First-principles data

When dissociation of adsorbed Al(N(CH3)2)I into adsorbed Al(N(CH3)2) and an adsorbed I atom on Al-terminated D023-ZrAl3(110) is calculated with RPBE//rev-vdW-DF2, the activation energy (Ea) relative to the adsorbed reactant state is 0.42 eV.
When a N_C-Ge_Si pair in 4H-silicon carbide (4H polytype, charge +1, on the Si site with 4 C at 1.89 to 1.90 Å and the C site with 4 Si at 1.88 to 1.90 Å, atom: Ge with 3 C at 1.93 Å and 1 N at 2.03 Å, part of the defect) is calculated with PBEsol ΔSCF on r2SCAN geometries (remark: such values missed their lab check), the ΔEB(Ge 2p) relative to Ge_Si (q = 0) is 0.96 eV.
When the As primary knock-on atom (PKA) in cubic aluminum arsenide (F-43m, cubic) (PKA coordinated by 4 Al, 144-atom supercell, 0 K, recoil direction [1 0.08 0.09], 55° from the direction to a bonded neighbor, impact parameter 1.5 Å with the Al atom 4.5 Å ahead, single trajectory, PKA energy 14.3 eV) is calculated with HSE06 on r2SCAN geometries (remark: not checked against measurements), the E_stored (relaxed defect configuration) is 7.72 eV.
We ran HSE06 hybrid DFT on the Y_Ca defect in cubic calcium fluoride (Fm-3m, cubic) (M_tot = 0 μ_B at q = +1, M_tot = 1 μ_B at q = 0) (remark: one charge is never the lowest (negative U); such energies were too low in their lab check) and found that its vertical absorption energy for exciting an electron from the defect at charge 0 to the conduction band is 2.35 eV and its vertical photoluminescence energy for hole capture at charge 0 is 7.10 eV.
We ran r2SCAN+rVV10 on the reaction Hf(OCH3)2* + F* + CH3OH(g) → Hf(OCH3)3* + HF(g) at a top Hf atom (originally bonded to 6 F; already out on the surface, 6.3 Å from its lattice site) on fluorinated (-111)-oriented slab of monoclinic HfO2 with 18.3 × 10¹⁴ fluorine atoms per cm² (restructured surface, 1.31 nm² supercell) (remark: not checked against measurements; includes a rearrangement of the surface; the surface has many rebuilt forms, and lower ones may exist; the surface is metastable, as it has a lower form) and found that its ligand uptake energy (negative = exothermic) is 0.21 eV.
When the elementary step CH2N* → HCN* + H* on RuSi(110) (CsCl structure, Ru/Si termination) precovered with 14.4 Si nm⁻² (simulation cell of 0.97 nm² in the surface plane) is calculated with RPBE//rev-vdW-DF2 (remark: not checked against measurements; the surface itself rearranges), the ΔE_rxn (species adsorbed separately) is 0.79 eV.
We ran r2SCAN meta-GGA on an O atom (neighbours Ga at 1.93 Å (which has 4 O), Zn at 1.98 Å (4 O), In at 2.27 Å (5 O), In at 2.31 Å (6 O); 2.77 Å from the defect) at an O vacancy (charge +2; the missing O was bonded to 2 In, 1 Ga and 1 Zn; nearest metals In at 1.9 Å, Ga at 2.0 Å, In at 2.6 Å, In at 2.9 Å and Zn at 3.2 Å) in amorphous mixed oxide of indium, gallium and zinc in the atomic proportions 3:1:2 (remark: not checked against measurements; a learned potential made the glass; includes a lasting rearrangement of the glass; without the cell's charged background, about 0.2 eV higher per unit of positive charge; with the core hole its sign may differ) and found that its O 1s binding energy shift in the initial-state approximation, relative to the O mean in the pristine film is 0.77 eV and its change in the atom's initial-state O 1s binding energy on introducing the defect is 0.56 eV.
We ran HSE06 on HSE06+D3(BJ) geometries on an added F atom (bonded to 1 H at 1.08 Å; 1.3 Å into the amorphous SiO2 from the interface) at an S vacancy with added 2 F (charge -1; spin moment 1 μB; 0.7 Å into the monolayer MoS2 from the interface) in a stack of a-SiO2 on monolayer MoS2 (remark: one small model of the interface; includes a wider rearrangement of the stack; atoms move off their sites) and found that its ground-state intrinsic atomic orbital charge q_IAO of F is -0.57 e.